Task: estimate the PBEsol on r2SCAN+rVV10 geometries result for SrTiO3 perovskite (pseudomorphic (111) layer, equibiaxial strain -3%, crystal symmetry C2/m, pseudocubic axis convention a ≤ b ≤ c) (remark: this method missed its lab check).
Answer: ε∞ along a 6.25, ε∞ (E ∥ b) 6.35 and high-frequency dielectric constant along c 6.35

Task: estimate the ωB97M(2)//PBE0-D3(BJ) result for the gas-phase reaction [In(SiMe3)3]2 → 2 In(SiMe3)3 (remark: not checked against measurements).
Answer: ΔH_298K of dissociation 98.2 kJ mol⁻¹

Task: estimate the B2GP-PLYP-D3(BJ)//ωB97X-D3(BJ) result for gaseous CdF2 (name: cadmium difluoride) (remark: not checked against measurements).
Answer: adiabatic IP 12.93 eV, EA_v 0.65 eV, adiabatic EA 1.37 eV and vertical detachment energy of the anion 2.53 eV

Q: What does DFT-r2SCAN give for the vacancy–nitrogen complex (Va_{Ga}–N_{O}) in β-gallia (charge +3, at a 4-fold site of Ga and a 3-fold site of O, C1 but nearly Cs symmetry, local vibrational mode: the 3rd highest of 3, mostly of atoms other than the defect's N) (remark: its lab check passed, but had no case like this; the defect's name may not fit its relaxed structure)?
A: The harmonic wavenumber shift Δν for ¹⁵N-for-¹⁴N substitution at the defect's nitrogen atom is -2.5 cm-1.

Task: estimate the RPBE on rescaled PBEsol geometries result for a (112) slab of cobalt disilicide (fluorite-type, no reconstruction, stepped surface with (111) terraces ending in a full Si-Co-Si layer, edge termination ranked third in stability by PBEsol at the midpoint of the chemical potential range, minimum coordination number 4 (on Co), Si-deficient by 1 atom per period with respect to the crystal and its terraces) (remark: not checked against measurements).
Answer: surface energy per unit area (chemical potentials midway between the pure elements' limits) 1.79 J/m2

Task: estimate the PBE0-D3(BJ)//ωB97X-D3(BJ) result for the gas-phase dissociative electron attachment e⁻ + SiF2(NHtBu) → SiF(NHtBu)⁻ + F (remark: not checked against measurements).
Answer: minimum energy thermochemically required for the reaction at 0 K 4.68 eV

Q: What does RPBE on r2SCAN geometries give for V-for-Ti substitution in amorphous TiN (sample mean, one value per site) (remark: not checked against measurements; a learned potential made the glass; sites were chosen for an easy hop of the host's atom)?
A: The defect-pair binding energy with a neighbouring V_Ti (positive: attractive, negative: repulsive) is 0.03 eV, the Em (hop into adjacent Ti vacancy) is 1.20 eV and the ΔEa vs Ti self-diffusion, vacancy hop (barrier difference − binding) is 0.03 eV.

Task: estimate the DFT-HSE06 result for Fe on Zr's site in monoclinic ZrO2 (P21/c) (in its lowest form at each charge) (remark: the spin is unsure; the supercell may bias an open shell's anisotropy; not checked against measurements).
Answer: rate of change of formation energy with (001) in-plane biaxial tensile strain at charge 0 112 meV/% and strain coefficient of the formation energy for uniaxial stress along [100], tension positive, charge state q = 0 20 meV/%

Task: estimate the DFT-PBEsol result for ZrO2 + 3.12 at.% Ca (cation basis), orthorhombic Pbca, antipolar, with 1.56% of O sites empty to balance the dopant charge (epitaxial constraint: polar phase (111), biaxial strain -2%, orientation of lowest energy for this phase, 1 SQS, Zr31CaO63) (remark: not checked against measurements).
Answer: smallest pseudocubic lattice constant 5.000 Å, middle pseudocubic lattice parameter 5.061 Å and longest pseudocubic axis 5.216 Å

Task: estimate the r2SCAN+rVV10 with HSE06 band edges result for a ruthenium dopant on a gallium site in gallium antimonide (growth conditions chosen to minimise the dopant's formation energy, chemical potentials of -0.71 eV (Ru) and -0.33 eV (Ga) referenced to the elements) (remark: an unsure finite-size correction; not converged with the cell's size; not checked against measurements).
Answer: formation energy at the VBM for charge state -1 3.25 eV

Q: What does r2SCAN-D4//PBE0-D3(BJ) give for the gas-phase reaction SiF3N(CH3)2 → CH3NCH2 + SiHF3 (remark: not checked against measurements)?
A: The reaction enthalpy at 298 K is 172.7 kJ mol⁻¹.

Q: What does harmonic transition-state theory on r2SCAN+rVV10//rev-vdW-DF2 give for the dissociation of adsorbed CpH into adsorbed Cp and H on Al/Sc-terminated Al3Sc(111) (remark: the same calculation in rev-vdW-DF2 missed its lab check on barriers)?
A: The log10(kf/s⁻¹) at 200 °C is 11.2, the log10(kf/s⁻¹) at 300 °C is 11.5, the log10(kf/s⁻¹) at 400 °C is 11.8, the log10(k_rev/s⁻¹) at 300 °C, per site at unit coverages is 2.4 and the log10 of the reactive sticking probability at 300 °C is 0.0.

Task: estimate the r2SCAN+rVV10 result for Ca- and Nb-codoped o-Hf0.5Zr0.5O2 (Pca2₁), Ca at 6.25% and Nb at 12.5% of the cation sublattice (all stresses relaxed to zero, one SQS model Hf13Zr13Nb4Ca2O64, homogeneous (not domain-wall) switching with polar and spacer layers swapped).
Answer: VTS per cation 33.70 Å3 and computed band-gap energy (at the transition state) 3.46 eV

Task: estimate the r2SCAN on r2SCAN+rVV10 geometries result for reacted (3-aminopropyl)triethoxysilane (turned into C9H24NO3Si (with H from the slab, with no bond to the surface)) on 1 ML H(fcc)/Ru(0001) (0.63 nm⁻² coverage) (remark: other products may be lower).
Answer: work function after adsorption 3.49 eV

Q: What does RPBE-D3//r2SCAN+rVV10 give for CO2 on an a-InGaZnO4 surface with an OH density of 6.9 nm⁻² (0.86 intact molecules per nm²) (remark: not checked against measurements; one small patch, and a learned potential made the glass; the surface is metastable, as it has a lower form; at best metastable, as a reacted form is lower in r2SCAN+rVV10; a bond of the surface opens)?
A: The adsorption energy, defined as E(adsorbate/surface) − E(surface) − E(free adsorbate) is -0.41 eV.

Q: What does RPBE ΔSCF on r2SCAN+rVV10 geometries give for a C atom (in C6H5S; bonded to 2 C and S, and to W of the surface) of reacted PhSH (split into C6H5S (on W) and H (on W)) on pristine tungsten (110) substrate (0.88 nm⁻² coverage) (remark: its lab check passed, but had no case like this; other products may be lower)?
A: The BE(C 1s) relative to the Fermi edge with single-line experimental calibration is 284.37 eV.

Task: estimate the r2SCAN-D4//ωB97X-D3(BJ) result for the gas-phase conversion of Rh(acac) to RhH(CH3O)(acac) by oxidative addition of CH3OH (acac: acetylacetonate) (remark: the same calculation in ωB97M-V missed its lab check on activation energies; a ground state's spin is unsure).
Answer: ΔH‡(298 K) relative to separated reactants on the triplet surface -14.7 kJ mol⁻¹

Task: estimate the LAK on r2SCAN geometries result for a Zn atom (bonded to 4 O; 3.41 Å from the defect) at an O vacancy (charge +2; the missing O was bonded to 2 Ga and 2 Zn; nearest metals Ga at 2.1 Å, Zn at 2.4 Å, Zn at 2.8 Å, Ga at 3.0 Å and Zn at 3.4 Å) in amorphous ternary oxide containing gallium and zinc in a mole ratio of 1 to 2 (remark: such values missed their lab check; a learned potential made the glass; includes a lasting rearrangement of the glass).
Answer: zinc-67 quadrupolar coupling C_Q 25.1 MHz

Q: What does ωB97M-V/C-PCM//B3LYP-D4 give for the breaking of the Hf-O bond in a cluster model of HfO2, Hf(OH)3-OHf(OH)3, on reaction with H2SO4 in the aqueous phase (3 additional explicit water molecules, 1 M preassociated etchant, incoming ligand binds to the metal first) (remark: this method missed its lab check; in ωB97M-V/SMD it lies below a neighboring minimum, so is no barrier from that side; includes the metal's uptake of water; the metal may hold too few waters; forms with a further bridge, which can be much lower, were left out)?
A: The relative free energy of the second transition structure (H transfer) at 25 °C, with the sum of the isolated reactants set to zero is -172.7 kJ mol⁻¹.

Task: estimate the r2SCAN-D4/SMD//B3LYP-D4 result for the aqueous cleavage of the Si-N bond of Si(NHSiH3)2F-NHSiH3 (a cluster model of silicon nitride) by water (helped by H2SO4) (3 further explicit waters, etchant at 1 mol/L, its parts already together, an alternative to the lowest path found, associative path) (remark: this method missed its lab check; rough, as a constrained structure stands in for a saddle; ωB97M-V's Si-N barriers are far below those from measured etch rates).
Answer: effective activation Gibbs energy at 25 °C (maximum rise above the lowest preceding minimum, reactants included) 65.1 kJ mol⁻¹

Q: What does r2SCAN+rVV10 give for the reaction Al* + 3 F* + 2 PMe3(g) → AlF3(PMe3)2(g) at the added Al atom (originally bonded to 5 F) on defective α-AlF3(01-12) surface with one AlF3 added as an ad-unit (periodic surface cell, 1.92 nm² in area) (remark: not checked against measurements)?
A: The ΔE_rxn per atom removed (overall reaction) is 1.18 eV.

Task: estimate the PBEsol + Boltzmann transport with a constant relaxation time result for SrAl2 (Imma) (r2SCAN structure, axes a < c < b) (remark: the same calculation in r2SCAN missed its lab check on Hall coefficients for a constant mean free path; a component's sign depends on the scattering that is assumed; so anisotropic that a polycrystal's value can lie far from the mean).
Answer: ordinary RH at 295 K (H ∥ a, low-field limit, negative if electron-like) 1.65 ×10⁻¹⁰ m³/C, ordinary RH (B ∥ b, B → 0, 295 K) 13.6 ×10⁻¹⁰ m³/C, low-field ordinary Hall coefficient RH at 295 K for B ∥ c 1.57 ×10⁻¹⁰ m³/C and ordinary RH at 295 K (low-field limit, directional average, negative if electron-like) 5.60 ×10⁻¹⁰ m³/C

Task: estimate the HSE06 on r2SCAN geometries result for an O atom (bonded to 4 In; 2.51 Å from the defect) at an O vacancy holding one H (charge -1; as H on metal; the missing O was bonded to 4 In; nearest metals In at 2.1 Å, In at 2.3 Å, In at 2.3 Å, In at 2.6 Å and Ga at 3.1 Å) in amorphous ternary oxide containing indium and gallium in a mole ratio of 1 to 1 (remark: such values missed their lab check; a learned potential made the glass; it may ionize in a larger cell; metals trap two of the electrons, and in HSE06 such forms are almost never as stable as charge +1).
Answer: C_Q(¹⁷O) -3.18 MHz

Task: estimate the PBEsol ΔSCF on r2SCAN+rVV10 geometries result for a C atom (bonded to 3 H and C) of intact adsorbed EtSH on pristine C54 TiSi2(001) (0.64 nm⁻² coverage) (remark: not checked against measurements; the thin slab distorts; the surface is metastable, as it has a lower form; the hole is probably overscreened in this small cell; a charge-transfer final state, so the main line may lie higher).
Answer: core-level C 1s binding-energy shift (relative to C bonded to 3 H and C in gaseous EtSH, after adding the adsorbate-free surface's work function) -0.91 eV